DFT results

1. Pb2TiSnO6 (Fm-3m): MACE-MPA-0 (machine-learned potential) (remark: without LO-TO splitting) highest zone-center phonon frequency 746 cm-1
2. LiAuO (Fddd, #70): MACE-MPA-0 (machine-learned potential) (remark: without LO-TO splitting) highest zone-center phonon frequency 480 cm-1
3. MgZn$_{3}$O$_{4}$ (Cm, #8), +2.4% isotropic strain within the (100) plane: PBEsol (remark: without LO-TO splitting) highest zone-center phonon frequency 523 cm-1
4. Sn$_{2}$SSe (Pmn2$_{1}$, #31): rVV10 (remark: without LO-TO splitting) highest zone-center phonon frequency 242 cm-1
5. NiFePBr, sheet, uniaxial strain of +1.6% in the sheet plane, transverse to the shortest primitive vector, no Poisson relaxation: PET-OMat-S (machine-learned potential) (remark: without LO-TO splitting) highest zone-center phonon frequency 377 cm-1
6. ScSn$_{2}$NbO$_{6}$ (P4/mmm, #123): MACE-MPA-0 (machine-learned potential) (remark: without LO-TO splitting) highest zone-center phonon frequency 696 cm-1
7. Ba$_{2}$LaNbO$_{6}$ (C2/m, #12): PBEsol (remark: without LO-TO splitting) highest zone-center phonon frequency 754 cm-1
8. GaS, sheet, +1% uniaxial strain in its plane, at right angles to a shortest lattice vector: PBE (remark: without LO-TO splitting) highest zone-center phonon frequency 355 cm-1